Task: estimate the r2SCAN result for lead at the gallium position in Na₃GaF₆ (space group R3̄) (substituted fraction x = 1/4).
Answer: unit-cell edge length a 5.690 Å, lattice parameter c 14.16 Å, ⟨dNN⟩ (dopant site, 6-fold coordination) 2.208 Å and relative change in volume per atom 6.122 %